Simulation summary

[PET-MAD, by classical dynamics] α-sodium aluminum hexafluoride, element: Na, temperature: 600, vacancies: 2: activation energy for Na diffusion with 2% Na vacancies from MD with a universal potential = 0.56 eV